Q: What does r2SCAN give for Na3Ti4F18 in R-3?
A: The density is 2.29 g/cm³, the energy above competing phases is 35 meV/atom and the cohesive energy is 5.02 eV/atom.